formula & symmetry & case & functional & remark & result \\
\hline
bare W(110) slab & - & surface W atom (bonded to 10 W, and to O of the adsorbate; 0.2 Å above the adsorbate-free surface's top heavy atom; one of 3 alike) beside intact adsorbed Hf(OMe)4, θ = 0.88 nm⁻² & r2SCAN+rVV10 & - & shortest bond length W-W 2.72 Å; longest bond length W-W 3.23 Å; bond length W-O (to the adsorbate) 2.09 Å \\
ZnCl2(ads) on Ir(111) & - & - & detailed balance with unit sticking on RPBE//rev-vdW-DF2 & the same calculation in rev-vdW-DF2 missed its lab check on binding energies & log10 of the desorption rate constant in s⁻¹ (200 °C) 10.4; log10 of the desorption rate constant in s⁻¹ (300 °C) 11.3; log10 of the desorption rate constant in s⁻¹ (400 °C) 11.9 \\
LaNi2Sn2 & I4/mmm & r2SCAN structure & HSE06 & - & ballistic conductance per area (across the (001) plane) 0.668 ×10¹⁵ S/m²; ballistic conductance per area (across the (100) plane) 0.534 ×10¹⁵ S/m²; ballistic conductance per area (across the (110) plane) 0.531 ×10¹⁵ S/m²; ballistic conductance per area (across the (101) plane) 0.583 ×10¹⁵ S/m²; ballistic conductance per area (across the (111) plane) 0.554 ×10¹⁵ S/m² \\
magnesium oxide (MgO) & Fm-3m & H-H pair (H_i–H_i), charge -1, spin 1/2, about D2h symmetry, nucleus: O with 4 Mg at 1.90 to 2.04 Å and 2 H at 2.02 Å, 2.02 Å from the atom with the most spin, mean of 2 alike & DD-PBE0 on HSE06 geometries & this charge is never the stable one & isotropic ¹⁷O hyperfine coupling a 4.73 MHz; axial ¹⁷O hyperfine coupling b (A∥ = a + 2b) -6.22 MHz; quadrupole coupling eQVzz/h of ¹⁷O 3.16 MHz; net spin on the atom (in its Voronoi cell) 0.032 electrons \\
RuAl & Pm-3m & free-standing 1.9 nm thick (110) film, 9 atomic layers & r2SCAN & this method missed its lab check on elements' work functions; magnetic here, unlike the bulk, perhaps spuriously & work function 4.78 eV \\
amorphous InGaZnO4 of low density (5.24 g/cm³) & - & Zn atom (with a share of the trapped electrons; neighbours O at 1.91 and 1.97 Å; nearest metal In at 2.63 Å; 1.79 Å from the defect) at an O vacancy (charge 0; the missing O was bonded to 1 In and 3 Zn; nearest metals Zn at 1.8 Å, In at 1.9 Å, Zn at 2.3 Å and Zn at 2.7 Å) & r2SCAN & a learned potential made the glass & gain of s electrons in the atom's sphere (relative to the same atom without the defect) 0.05 \\
As on Se's site in free-standing monolayer 1T-PtSe2 & - & - & r2SCAN+rVV10 & not checked against measurements & formation energy when neutral (from solid As and solid Se) 1.05 eV \\
gas-phase reaction In(iPr)Cl2 → InCl2 + iPr & - & - & ωB97M-V//PBE0-D3(BJ) & not checked against measurements & bond dissociation enthalpy at 298 K 228.9 kJ/mol; Gibbs energy of reaction at 298 K and 1 bar 175 kJ/mol; Gibbs energy of reaction at 500 K and 1 bar 136 kJ/mol; Gibbs energy of reaction at 700 K and 1 bar 98 kJ/mol \\